Simulation summary

an O vacancy near the interface of SiO2 on relaxed Si0.25Ge0.75(001) (0.1 Å into the Si0.25Ge0.75 from interface 1, total charge 0, reaction: Si-Si + H2 → Si-H + H-Si) was studied in r2SCAN + harmonic transition-state theory (remark: one path at one site in one model; the reactants have a lower arrangement; only H's modes are counted; no tunnelling; not checked against measurements), where its H/D KIE for the forward step at 125 °C equals 2.9 and its H/D KIE for the forward step at 400 °C equals 2.3.

Within RPBE//r2SCAN+rVV10, the reaction PH3(g) + CH3* → PH2* + CH4(g) (exchange with a surface group; the molecule's H atom bonds to the surface group's C atom, and the rest of the molecule stays on the surface) at a surface Ga atom at the trench's edge on GaAs (001) (beta2(2x4) reconstruction, otherwise clean) (neighbouring As capped by H, 2.55 nm² simulation cell) (remark: not checked against measurements) is found to have an activation energy with respect to the adsorbed reactant of 1.52 eV, a transition state energy with respect to the isolated reactants of 1.38 eV and an activation energy of the reverse reaction starting from the adsorbed products of 1.31 eV.

An O atom (bonded to 2 Ga and 1 Zn; 3.59 Å from the defect) at interstitial H (charge +1; as a hydroxyl; nearest metals Ga at 2.3 Å, Zn at 2.3 Å, Ga at 2.4 Å, Ga at 2.6 Å and Zn at 2.8 Å) in amorphous GaZnO_x (Ga/Zn = 1/1) was studied in HSE06 on r2SCAN geometries (remark: such values missed their lab check; a learned potential made the glass), where its ¹⁷O quadrupole coupling constant (C_Q) equals 6.01 MHz.

Within spin-polarized r2SCAN+rVV10 on geometries relaxed without spin, the short-circuited TaC(111)/Pca2_1-HfO2(001)/TaC(111) heterostructure with each electrode terminated by its Ta plane (single-domain slab with 8 cation planes, rock-salt-structured TaC strained to match it, abrupt contacts, P = 0 for cubic fluorite) (remark: the same calculation in HSE06 missed its lab check) is found to have an n-type SBH (polarization away from the interface) of 1.36 eV, an n-type Schottky barrier with polarisation pointing towards the interface of 2.00 eV, a hole barrier Φ_h at the interface with negative bound polarization charge of 3.64 eV and a φ_Bp at the interface where P points from the film into the electrode of 3.00 eV.